Calculated properties

With r2SCAN, we obtain for F on O's site in amorphous InGaZnO4 of low density (5.24 g/cm³) (at an O site originally bonded to Ga at 1.83 Å, Zn at 1.98 Å, In at 2.05 Å, Fermi level at the conduction band minimum, against ½F2 and ½O2) (remark: a learned potential made the glass; not checked against measurements; one site in one model; includes a lasting rearrangement of the glass) a charged-state formation energy (q = -1) of -0.22 eV. Calculations on atomic Rh adsorbed on Rh(111) precovered with 15.9 Si per nm² (1.01 nm² cell) with rev-vdW-DF2 (remark: this method missed its lab check on clean surfaces) yield a formation energy relative to Rh(s) of -0.37 eV and an adsorption energy relative to that on the clean surface (positive = destabilized) of -1.91 eV. With r²SCAN+rVV10//rev-vdW-DF2, we obtain for Ru(0001) with adsorbed cyclo-C(CC)CHCHC(CH)CHCH (remark: the same calculation in rev-vdW-DF2 missed its lab check) a ΔE<sub>f</sub> [CH<sub>4</sub>(g)/H<sub>2</sub>(g) reference] of 9.56 eV. With rev-vdW-DF2, we obtain for NH<sub>2</sub> on Cl-precovered Mo(110) (5.3 Cl/nm²) (in-plane cell area 1.12 nm²) (remark: this method missed its lab check on clean surfaces) a ΔE<sub>f</sub> [NH<sub>3</sub>(g)/H<sub>2</sub>(g) reference] of -0.92 eV and an adsorption energy relative to that on the clean surface (positive = destabilized) of 0.32 eV. With r²SCAN+rVV10//rev-vdW-DF2, we obtain for the SiH<sub>2</sub>F adsorbate on Ir(211) (remark: the same calculation in rev-vdW-DF2 missed its lab check; a pose with a barely broken bond is lower; some starts fell apart, so it may be short-lived) a ΔE<sub>f</sub> (vs. HF(g), SiH<sub>4</sub>(g), H<sub>2</sub>(g)) of -2.82 eV.